{"formula": "alpha-gallium nitride", "case": "N_i-B_Ga complex, charge +3, Cs symmetry, local vibrational mode: the 11th highest of 13, in a phonon gap", "xc": "DFT (r2SCAN)", "modal KE fraction (N neighbour, 1.45 Å from defect B)": 0.03}